{"formula": "cubic Ag₆InSr₁₂", "sg": "Im-3, No. 204", "xc": "r2SCAN", "mean Bader charge on strontium atoms [e]": 1.11, "mean Bader charge on silver atoms [e]": -1.57, "mean Bader charge on indium atoms [e]": -2.86}
{"formula": "tetragonal Fe₃GeMn₂", "sg": "I4₁/amd, No. 141", "xc": "r2SCAN", "net magnetic moment μ [μB/atom]": 0.0}